Calculated properties

InSc in P4/mmm, no. 123
functional: DFT-r2SCAN
ρλ along the c-axis: 13.86 10⁻¹⁶ Ω m²

Cd4SSe3 in Pmmm, no. 47, fixed Sn4SSe3 cell
functional: DFT-r2SCAN
lowest q = 0 optical phonon frequency ν_opt (minus sign if imaginary): -111.7 1/cm

Zn4SSeTe2 in P3m1, no. 156
functional: revTPSS
calculated band gap: 0.66 eV

Co2Al2Si in P-3m1, no. 164
functional: MS2
density of states within about 0.2 eV of the Fermi energy: 0.598 states/eV per atom

InScN2 in I-42d
functional: DFT-PBEsol
C13: 126.8 GPa
C33: 176.9 GPa
C44: 68.52 GPa
Hill-averaged Poisson ratio: 0.359
polycrystalline longitudinal sound velocity: 6.158 km/s
polycrystalline shear wave velocity: 2.888 km/s

ScMo2B4 in Immm, no. 71
functional: DFT-HSE06
remark: without LO-TO splitting
highest Γ-point phonon frequency: 745 1/cm

Sr4TeSe3 in P4/mmm, no. 123
functional: MS-PBEl
hole effective mass mh* harmonically averaged over directions: 0.450 m0

Cs3InP2 in Ibam
functional: HLE17
electron effective mass m*: 0.31 m0

MgAgInSn in P3m1, no. 156
functional: DFT-HSE06
lowest q = 0 optical phonon frequency ν_opt (minus sign if imaginary): 64.26 1/cm

Al3SbS4Se2 in Cm, no. 8
functional: SevenNet-0 (machine-learned potential)
bulk modulus K: 20 GPa

Bi4O4TeS in Cmmm, no. 65
functional: OFR2
remark: doubtful: the cell and its end members may not have kept one structure
energy of mixing ΔE_mix (reference states: Bi2O2Te and Bi2O2S, both in space group I4/mmm): 19.74 meV atom⁻¹

MgCd2Zn2S5 in Imm2, -1% biaxial strain in the (001) plane
functional: PET-OMat-S (machine-learned potential)
elastic strain energy: 0.915 meV atom⁻¹
average in-plane normal stress (+ tensile, − compressive): -0.639 GPa

AgAl3As2Te2 in P-4m2, -1.6% biaxial strain in the (100) plane
functional: DFT-r2SCAN
remark: doubtful
one-third of the trace of the high-frequency dielectric tensor: 8.011
orientationally averaged refractive index in the long-wavelength limit: 2.830

Ca2TiPtO6 in I4/m
functional: DFT-PBEsol
volume: 11.3 Å3/atom

In3AlP4 in I-42m, no. 121
functional: DFT-r2SCAN
lowest q = 0 optical phonon frequency ν_opt (minus sign if imaginary): 77.94 1/cm
mean κ_lat (T = 300 K): 34.83 W m⁻¹ K⁻¹
lattice thermal conductivity perpendicular to the c axis at 300 K: 35.82 W m⁻¹ K⁻¹
c-axis lattice thermal conductivity at 300 K: 32.86 W m⁻¹ K⁻¹
average κL at 300 K (isotopically pure): 35.03 W m⁻¹ K⁻¹

AuZnGe in F-43m
functional: DFT-PBEsol
E_form: -0.09 eV per atom

LuCuSn in P63mc
functional: DFT-PBEsol
density of states within about 0.2 eV of the Fermi energy: 0.155 states/eV per atom

LaHfAs in P4/nmm, no. 129
functional: DFT-PBEsol
bulk modulus K: 86 GPa

CaLaNi2Si4 in Amm2, no. 38, +2% (100) biaxial strain
functional: SevenNet-l3i5 (machine-learned potential)
remark: without LO-TO splitting
highest Γ-point phonon frequency: 386 1/cm

Ba2TlIO6 in R-3, no. 148
functional: evGW0@PBEsol
calculated lowest direct bandgap: 4.530 eV

LaW2Si2C in P4/mmm, no. 123
functional: DFT (LDA)
volume: 15.8 Å3/atom

Ga5As3Sb2 in I-4m2, no. 119
functional: DFT-HSE06
calculated lowest direct bandgap: 0.863 eV
observed: GaAs0.6Sb0.4 (alloy, F-43m): band gap 0.95 eV (298 K, E0 transition; flash-evaporated films and bulk samples, optical measurement)

Heusler TiCo2Sn in Fm-3m
functional: DFT-r2SCAN
net spin moment: 0.50 μB/atom
observed: saturation moment per atom 0.482 μB (L2_1)

MoGaAs in P4/nmm, no. 129
functional: PET-OMat-S (machine-learned potential)
bulk modulus K: 143 GPa